Simulation summary

[PBEsol] Hf₃PdO (space group #63): lowest zone-centre optic mode frequency (negative when imaginary) = 61.72 cm-1
[PET-OMat-S (machine-learned potential)] PdTlSe (space group C2/m) (remark: without LO-TO splitting): highest Γ-point phonon frequency = 223 cm-1
[BEEF-vdW] MoVS₃Se (space group #6): calculated band gap = 0.00 eV
[r2SCAN] BaRhAsO₆ (space group #163): calculated band gap = 0.36 eV
[SCAN] MnZnS2 (space group P3m1), spins ferromagnetic: cell volume per atom = 20.7 Å³/atom
[optB88-vdW] La₂CoPtC (space group #123), with the lattice vectors of La₂CoAuC: density of states N(E) averaged over approximately EF ± 0.2 eV = 0.548 states/eV per atom, max. atomic spin moment ms = 0.000 Bohr magnetons
[G0W0+BSE] K₂NaGeOF₅ (space group #107), (110) biaxial strain, ε∥ = +2.25%, ε⊥ = 0: binding energy of the first direct exciton = 1.899 eV, first bright exciton energy EX = 5.246 eV, n(589 nm) with excitonic effects = 1.470
[LDA] NbNi2Al3 (space group P4/mmm): cell volume per atom = 12.9 Å³/atom
[SevenNet-l3i5 (machine-learned potential)] CuZnS₂O₈ (space group #12), (001) biaxial strain, ε = +2.25%: elastic strain energy = 4.813 meV atom⁻¹, average in-plane stress (σxx + σyy)/2 (tensile > 0) = 2.865 GPa
[HSE06] Hf₂NbAl (space group #63), ε_[001] = -1%, uniaxial: calculated band gap = 0.00 eV
[LDA] TaCu (space group #221): cell volume per atom = 14.3 Å³/atom
[MACE-MPA-0 (machine-learned potential)] Ca₃Ir₂O₆ (space group #167): cell volume per atom = 12.8 Å³/atom
[PBEsol] Sn2GePb5 (space group Amm2): calculated band gap = 0.00 eV
[PBEsol+DMFT] MnFe2Si3 (space group Cmmm): maximum PM-phase persistent d-shell moment = 1.385 Bohr magnetons, max. instantaneous d moment = 2.245 Bohr magnetons
[MACE-MPA-0 (machine-learned potential)] CdZn₅ (space group #65): lowest zone-centre optic mode frequency (negative when imaginary) = 40.61 cm-1
[HSE06] Co₄AgSn₅ (space group #123): density of states N(E) averaged over approximately EF ± 0.2 eV = 0.419 states/eV per atom, DOS spin polarization near EF = -22.94 %, max. atomic spin moment ms = 1.995 Bohr magnetons
[rev-vdW-DF2] C₄Br₂F₆Te (space group #15), P = 4.5 GPa: calculated band gap = 2.26 eV
[LDA] ordered Ta₀.₅Nb₀.₅Co₂ (space group #164): net spin moment = 0.20 μ_B/atom
[Hartree-Fock] FrTlMnF₅ (space group #47): cell volume per atom = 23.9 Å³/atom
[r2SCAN] CaRhCoP₂ (space group #119), P = 8 GPa: cell parameter a = 3.892 Å, lattice constant c = 9.360 Å, ρ = 6.182 g cm⁻³, mean nearest-neighbour distance = 2.418 Å, shortest Co–neighbor distance in the first coordination shell = 2.290 Å, distance from cobalt to the furthest atom in its first coordination sphere = 2.290 Å
[PBEsol] Cr₂O (space group #60): E_f = -0.64 eV per atom
[MVS] SnCl₂F (space group #139): electron effective mass m* = 0.33 m_0
[HSE06] La4AlSiNO8 (space group P21/c): E_f = -3.24 eV per atom
[HSE06+D3(BJ)] C4H4GaI3N2 (space group P-1), +1.6% biaxial strain in the (001) plane, other dimensions held: electron effective mass m* = 5.15 m_0
[PBEsol] Ni₂CuIn₅ (space group #44): cell volume per atom = 19.3 Å³/atom
[HSE06] Ni₅Mn₂Sb (space group #139) (remark: doubtful: the run may have ended in a false, metastable or unconverged electronic or spin state): net spin moment = 0.09 μ_B/atom
[rev-vdW-DF2] VPt₃Se₆Te₂ (space group #156), ε_[112̄0] = +1%, uniaxial (remark: doubtful: the cells may differ in a second way, such as a distortion that only some of them made, so their differences needn't come from the stated change): density of states N(E) averaged over approximately EF ± 0.4 eV = 0.477 states/eV per atom
[r2SCAN] Rh₂CoPtAl₄ (space group #166), (0001) biaxial strain, ε = -2%: density of states N(E) averaged over approximately EF ± 0.2 eV = 0.216 states/eV per atom, DOS spin polarization near EF = 37.62 %, max. atomic spin moment ms = 1.283 Bohr magnetons
[PBEsol] Rb₂CaSe₂O₈ (space group #166), (0001) biaxial strain, ε = -0.75% (remark: doubtful): hole effective mass (harmonic mean over directions) = 3.586 m_0
[r2SCAN] NiCo₂Ge₂ (space group #51): calculated band gap = 0.00 eV
[r2SCAN-L] KTlZn2P2 (space group P-3m1): electron effective mass m* = 0.39 m_0
[OFR2] CsDyO2 (space group R-3m): net spin moment = 1.25 μ_B/atom